Computed values

r2SCAN+rVV10 with HSE06 band edges gives SrAgP (10-14) [P63/mmc]/SrBi2O4 (100) [C2/m] a valence band step from SrBi2O4 to SrAgP of 2.98 eV and a conduction band step from SrBi2O4 to SrAgP of 0.394 eV.
r2SCAN+rVV10 with HSE06 band edges predicts that CsPbBr3 (100) [Pm-3m]/AlSb (110) [F-43m] has a valence band step from AlSb to CsPbBr3 of -0.746 eV and a conduction band step from AlSb to CsPbBr3 of -1.28 eV.
r2SCAN+rVV10 with HSE06 band edges predicts that K2Te (111) [Fm-3m]/CaF2 (111) [Fm-3m] has a valence band step from CaF2 to K2Te of 5.42 eV and a conduction band step from CaF2 to K2Te of -1.30 eV.
r2SCAN+rVV10 with HSE06 band edges predicts that ScAlN2 (010) [Pmc21] [wurtzite (10-10)]/B (01-12) [R-3m] has a valence band step from B to ScAlN2 of -1.81 eV and a conduction band step from B to ScAlN2 of 0.345 eV.